DFT results

Formula, Space group, Method, Result
Au4TiZr2, I4/mmm, DFT-r2SCAN, largest atomic moment 0.54 μB; magnetisation 0.06 T; size of the spin polarisation at Fermi level 10 %; lead of parallel spins over the best other order 4 meV per magnetic atom
Ba4Zr3TiO12, P4/mmm, DFT-r2SCAN, formation energy -3.5 eV per atom
InSb2P3S12, I-4, "r²SCAN, static, by perturbation theory", largest static d for like polarisations 49.04 pm/V; powder-averaged static d 35.90 pm/V
In4RaSe7, Pc, DFT-r2SCAN, density 5.45 g/cm³; energy above competing phases 32 meV/atom; cohesive energy 3.38 eV/atom